Computed values

cubic perovskite RbMgCl3, -1% equibiaxial strain in (110) | r2SCAN+D4 (remark: without LO-TO splitting) | highest zone-center phonon frequency 299 cm⁻¹
SrGa2B2N (#139), 5 GPa | PET-OMat-S (machine-learned potential) (remark: without LO-TO splitting) | highest zone-center phonon frequency 1324 cm⁻¹
TiMnGa (#107) | DFT-HSE06 (remark: without LO-TO splitting) | highest zone-center phonon frequency 346 cm⁻¹
Sn7Sb (#121), cell parameters taken from Sn7Ge | PET-OMAD-S (machine-learned potential) (remark: without LO-TO splitting) | highest zone-center phonon frequency 157 cm⁻¹